| formula | symmetry | system | functional | remark | result |
|---|---|---|---|---|---|
| Mo | Im-3m | free-standing 1.26 nm diameter [100] nanowire, 25 atoms per repeat, 300 K, current along the wire | RPBE on rescaled r²SCAN geometries | not checked against measurements | ballistic conductance 23.0 G₀; G_ballistic/A 1.41 ×10¹⁵ S/m²; ballistic conductance per area normalized to the bulk value 1.13; relative conductivity σ/σ_bulk (constant-τ approximation, same τ for both) 0.746 |
| osmium | #194 | free-standing [21̄1̄0] nanowire (d = 1.23 nm), 23-atom repeat unit, axial transport at 300 K | RPBE on rescaled r²SCAN geometries | not checked against measurements; functionals differ widely on its moments; its moments gain little, and may vanish with more k-points | ballistic conductance 21.0 G₀; G_ballistic/A 1.36 ×10¹⁵ S/m²; ballistic conductance per area normalized to the bulk value 1.16; relative conductivity σ/σ_bulk (constant-τ approximation, same τ for both) 0.724 |
| Ir | Fm-3m | free-standing 1.68 nm diameter [100] nanowire, 60 atoms per repeat, 300 K, current along the wire | PBEsol on rescaled r²SCAN geometries | not checked against measurements; the k-mesh may miscount a channel | ballistic conductance at E − E_F = -0.2 eV 26.6 G₀; ballistic conductance at E − E_F = -0.1 eV 31.4 G₀; ballistic conductance at E − E_F = +0.1 eV 26.8 G₀; ballistic conductance at E − E_F = +0.2 eV 32.3 G₀ |
| IrSi | Pnma | free-standing 0.62 nm diameter [100] nanowire, 12 atoms per repeat, as Ir6Si6, 300 K, current along the wire | RPBE on rescaled r²SCAN geometries | not checked against measurements; functionals differ widely on its moments | ballistic conductance 2.64 G₀; G_ballistic/A 0.656 ×10¹⁵ S/m²; ballistic conductance per area normalized to the bulk value 3.32; relative conductivity σ/σ_bulk (constant-τ approximation, same τ for both) 5.46; ratio of majority-spin to total ballistic conductance 42 % |
| Ag | Fm-3m | free-standing 1.31 nm diameter [111] nanowire, 55 atoms per repeat, 300 K, current along the wire | RPBE on rescaled r²SCAN geometries | not checked against measurements; the k-mesh may miscount a channel | ballistic conductance 6.75 G₀; G_ballistic/A 0.372 ×10¹⁵ S/m²; ballistic conductance per area normalized to the bulk value 0.450; relative conductivity σ/σ_bulk (constant-τ approximation, same τ for both) 0.248 |
| ruthenium | #194 | free-standing [101̄0] nanowire (d = 0.94 nm), 24-atom repeat unit, axial transport at 300 K | PBEsol + non-self-consistent spin-orbit coupling on rescaled r²SCAN geometries | not checked against measurements; functionals differ widely on its moments | ballistic conductance 6.94 G₀; G_ballistic/A 0.784 ×10¹⁵ S/m²; ballistic conductance per area normalized to the bulk value 0.557; relative conductivity σ/σ_bulk (constant-τ approximation, same τ for both) 0.158 |
| niobium | #229 | free-standing [100] nanowire (d = 0.79 nm), 9-atom repeat unit, axial transport at 300 K | DFT (r2SCAN) | not checked against measurements; magnetic here, unlike the bulk, perhaps spuriously; functionals differ widely on its moments; another spin state competes; the k-mesh may miscount a channel | ballistic conductance 8.23 G₀; G_ballistic/A 1.29 ×10¹⁵ S/m²; ballistic conductance per area normalized to the bulk value 0.674; relative conductivity σ/σ_bulk (constant-τ approximation, same τ for both) 0.643; ratio of majority-spin to total ballistic conductance 39 % |
| PtAl | #198 | free-standing [111] nanowire (d = 1.09 nm), periodic Al₂₇Pt₂₇ cell of 54 atoms, current parallel to the wire, at 300 K | DFT (r2SCAN) | not checked against measurements; partly reconstructed from the ideal cut; the k-mesh may miscount a channel | ballistic conductance 3.35 G₀; G_ballistic/A 0.280 ×10¹⁵ S/m²; ballistic conductance per area normalized to the bulk value 1.39; relative conductivity σ/σ_bulk (constant-τ approximation, same τ for both) 0.488 |
| IrAl | #221 | free-standing [100] nanowire (d = 0.48 nm), periodic Al₂Ir₂ cell of 4 atoms, current parallel to the wire, at 300 K | RPBE on rescaled r²SCAN geometries | not checked against measurements | ballistic conductance 2.06 G₀; G_ballistic/A 0.869 ×10¹⁵ S/m²; ballistic conductance per area normalized to the bulk value 2.52; relative conductivity σ/σ_bulk (constant-τ approximation, same τ for both) 3.04; ratio of majority-spin to total ballistic conductance 49 % |
| Ta | Im-3m | free-standing 0.44 nm diameter [110] nanowire, 4 atoms per repeat, 300 K, current along the wire | RPBE on rescaled r²SCAN geometries | not checked against measurements; run without spin, though it may be magnetic | ballistic conductance 3.96 G₀; G_ballistic/A 1.94 ×10¹⁵ S/m²; ballistic conductance per area normalized to the bulk value 1.15; relative conductivity σ/σ_bulk (constant-τ approximation, same τ for both) 1.03 |
| tungsten carbide | #187 | free-standing [101̄0] nanowire (d = 1.19 nm), periodic W₂₇C₂₇ cell of 54 atoms, current parallel to the wire, at 300 K | RPBE on rescaled r²SCAN geometries | not checked against measurements; the k-mesh may miscount a channel | ballistic conductance at E − E_F = -0.2 eV 2.42 G₀; ballistic conductance at E − E_F = -0.1 eV 2.70 G₀; ballistic conductance at E − E_F = +0.1 eV 3.11 G₀; ballistic conductance at E − E_F = +0.2 eV 3.30 G₀ |